First-principles data

Ge2As2S7 in Fdd2, (011) surface plane
functional: r²SCAN
surface energy: 0.18 J/m2

intermetallic Ca2Mg2Cu6Zn9 in R-3m, (12-32) surface plane
functional: r²SCAN
surface energy: 1.10 J/m2

OsIr2ZnGa2Ge2 in P-4n2, (102) surface plane
functional: r²SCAN
remark: may be polar
surface energy: 1.77 J/m2

CF4 in I-43m, (100) surface plane
functional: r2SCAN+rVV10
surface energy: 0.08 J/m2

PbBiTeI3 in P-4m2, (210) surface plane
functional: r2SCAN+rVV10
surface energy: 0.25 J/m2

K2NaAgAl4S8 in P-1, (001) surface
functional: r2SCAN+rVV10
surface energy: 0.38 J/m2

NaPb2LaSnSe5 in P1, (120) surface plane
functional: r²SCAN
surface energy: 0.28 J/m2

Na5Ge2Se5 in P-1, (120) surface plane
functional: r2SCAN+rVV10
surface energy: 0.41 J/m2

scandium tungsten carbide ScWC in F-43m, (311) surface plane
functional: r²SCAN
surface energy: 2.06 J/m2

ordered Ba0.5Ca0.5Ir2 in F-43m, (110) surface plane
functional: r²SCAN
surface energy: 1.27 J/m2

ordered Ga0.5Al0.5SiSe in P-3m1, (0001) surface plane
functional: r2SCAN+D4
surface energy: 0.11 J/m2

Zr2V3Al in P63/mmc, (10-12) surface
functional: r²SCAN
surface energy: 2.01 J/m2

Ba3Ti3O6(BO3)2 in P-62m, (10-10) surface plane
functional: r²SCAN
surface energy: 1.00 J/m2

lithium silver aluminum telluride LiAgAl2Te4 in I-4, (102) surface plane
functional: r2SCAN+rVV10
surface energy: 0.50 J/m2

WMo2Sb4AsTe2 in I4/mmm, (100) surface
functional: r2SCAN+rVV10
surface energy: 1.27 J/m2

cesium lead germanide Cs2PbGe in P-42c, (001) surface plane
functional: r²SCAN
surface energy: 0.20 J/m2